{"formula": "GdNiO₂", "sg": "P4/mmm, tetragonal", "case": "at 12 GPa", "xc": "HSE06 hybrid DFT", "magnetization M [Bohr magnetons per atom]": 1.99}